| Crystal | Case | Functional | Remark | Complement of the specularity parameter, 1 - p (0 for specular scattering) | (ρ_film − ρ0)·t/2 for a thick film with two identical surfaces, averaged over current directions [μΩ cm nm] | Resistivity size-effect coefficient per surface, Δρ × t, thick-film limit, transport along [1-10] [μΩ cm nm] | Resistivity size-effect coefficient per surface, Δρ × t, thick-film limit, transport along [001] [μΩ cm nm] |
|---|---|---|---|---|---|---|---|
| fluorite PtAl2(110) under a thin melt-quenched TiN layer | overlayer of 45 atoms/nm², configurational average (n = 2), 148 Å² surface supercell | r²SCAN + Boltzmann transport | this method missed its lab check on pure metals; a learned potential made the layer; so thin a layer can crystallize, which makes the result depend on the cell | 0.883 | 12.84 | 12.30 | 13.38 |